First-principles data

| Formula | Case | Theory | Force pulling the SiH3 back (at 118.01 fs) [eV/Å] | Force pulling the SiH3 back (at 131.8 fs) [eV/Å] |
|---|---|---|---|---|
| H-capped Si(110) (one H per top Si) after extra H uptake of 9.6 per nm² | recoil ejection of SiH3 from the surface, individual trajectory after a 8.292 eV surface-normal kick toward the vacuum on SiH3 as a whole, linked to the slab by 1 Si–Si bond, its Si located 2.44 Å below the uppermost atom, 1.25 nm² cell at 0 K | r2SCAN molecular dynamics | 0.63 | 0.35 |